Calculated properties

With PBEsol (partly with r²SCAN force constants) + T-matrix and Boltzmann transport, we obtain for the point defect As_P in zinc-blende GaP (F-43m) (N_defect = 1E+20 cm-3, zero defect charge) (remark: the same calculation in r2SCAN missed its lab check) a phonon thermal conductivity at 300 K with mean free paths limited to 20 nm by boundary scattering of 7.36 W/m·K, a phonon thermal conductivity at 300 K with mean free paths limited to 100 nm by boundary scattering of 17.4 W/m·K and a phonon thermal conductivity at 300 K with mean free paths limited to 1000 nm by boundary scattering of 36.9 W/m·K.